DFT results

When 2H-CuScO₂ (uniaxial strain ∥ [0001]: -1%) is calculated with r2SCAN, the mean lateral strain ε_lat is 0.367 %. We ran PBEsol on Al₃NiRu₂ (P3̄m1) ((0001) in-plane biaxial strain of +4.5%, no out-of-plane cell relaxation) (remark: without LO-TO splitting) and found that its ω_max(Γ) is 343 cm-1. When Cd₂PbSeTe₂ (Cm) is calculated with r2SCAN, the volume per atom is 36.4 Å³/atom. When Al₂W (Cmcm) (under an applied pressure of 3 GPa) is calculated with HSE06, the mean density of states in a window of roughly ±0.2 eV centred on EF is 0.164 states/eV per atom. We ran r2SCAN+rVV10 on kutnahorite (MnCaC₂O₆) and found that its heat of formation is -2.15 eV/atom. We ran r2SCAN on InGa5NPSb4 (Pmm2) and found that its unit-cell edge length a is 4.139 Å, its lattice constant b is 12.33 Å, its lattice parameter c is 5.781 Å, its D_calc is 5.604 g/cm^3 and its ⟨dNN⟩ is 2.344 Å. We ran rMGGAC on AlAs ((111) in-plane biaxial strain of +2%, no out-of-plane cell relaxation) and found that its calculated direct band gap is 3.204 eV. When unstrained AlAs (cubic, F-43m) is measured, the smallest direct gap is 2.95 eV. We ran HSE06 on ZnNi₂Sc₂ (Immm) and found that its mean density of states in a window of roughly ±0.2 eV centred on EF is 0.473 states/eV per atom. When RuVO₄ (Cmmm) (lattice parameters set to TaRuO₄ values) is calculated with mBEEF, the calculated VBM–CBM gap is 0.00 eV. We ran PBEsol on Al₄Sb₃As (R3̄m) (under an applied pressure of 3 GPa) and found that its minimum optical phonon frequency ω_min at the Γ point (imaginary modes negative) is 65.88 cm-1. We ran PBEsol on RhRuZrAg (F4̄3m) and found that its stiffness matrix element C44 is 85.09 GPa, its direction-averaged Drude plasma frequency is 4.081 eV, its ρ × λ (directional average) is 9.996 10⁻¹⁶ Ω m² and its ν (Hill average) is 0.398. We ran PBEsol on AlIn₃PAs₃ (R3m) (uniaxial strain ∥ [11̄00]: +3%) (remark: doubtful: the gap is so narrow that the bands may be crossed or inverted) and found that its calculated VBM–CBM gap is 0.08 eV.